First-principles data

| crystal | space group | theory | result |
|---|---|---|---|
| Ag7Zn | Fm-3m | r²SCAN | CIE L* 96; color coordinate a* -5; CIE b* 14; C*$_{ab}$ 15 |
| MgRhIrGe | F-43m | r²SCAN | average atomic basin volume of magnesium from Bader analysis 4.7 Å^3; average atomic basin volume of rhodium from Bader analysis 17.5 Å^3; average atomic basin volume of iridium from Bader analysis 21.0 Å^3; average atomic basin volume of germanium from Bader analysis 12.8 Å^3 |
| tetragonal Sc$_{12}$CuIn$_3$ | P4/mmm | r²SCAN | g(E$_F$) 0.74 per eV per atom |
| tetragonal Y$_2$CuAg | P4/mmm | r²SCAN | volume-normalised absorption cross-section of a small spherical particle in water over 400–700 nm 32 μm²/μm³; volume-normalised absorption cross-section of a small spherical particle in water over 700–1350 nm 7.0 μm²/μm³ |